[GW (G0W0@PBE)] Ge2SSe3 [C2, no. 5]: calculated E_gap = 2.71 eV
[DFT-LDA] Ga4Li4S3Se5 [P3m1, no. 156], keeping the In4Ga4S3Se5 lattice: calculated E_gap = 0.00 eV
[DFT (PBEsol)] KFeSe2 [C2/c], -0.75% biaxial strain in the (001) plane: calculated E_gap = 0.26 eV
[r²SCAN0] cinnabar-type cadmium telluride [P3_121, no. 152], biaxially strained by -1.5% in the (0001) plane (remark: doubtful: the step to a band edge, which was taken from another method's bands, may not hold here): calculated E_gap = 1.80 eV; vs experiment: unstrained CdTe (F-43m): band gap = 1.45 eV (298 K)